{"formula": "orthorhombic hafnium dioxide", "sg": "Pca2_1", "case": "F–Zr defect pair (FO–ZrHf), charge 0, spin 1/2, on the O site with 3 Hf at a mean 2.10 Å, about C1 symmetry, nucleus: Hf with 7 O at 2.04 to 2.26 Å, 3.48 Å from the atom with the most spin", "xc": "PBEsol on HSE06 geometries", "remark": "the electron may be partly the host's own", "net spin on the atom (in its Voronoi cell) [electrons]": 0.010}
{"formula": "monoclinic zirconium oxide", "case": "F–F defect pair (F_O–F_i), charge -1, spin 1/2, on the O site with 3 Zr at a mean 2.09 Å, about C1 symmetry, nucleus: Zr with 6 O at 2.03 to 2.30 Å and 1 F at 2.34 Å, 3.42 Å from the atom with the most spin", "xc": "DD-PBE0 on HSE06 geometries", "net spin on the atom (in its Voronoi cell) [electrons]": 0.031}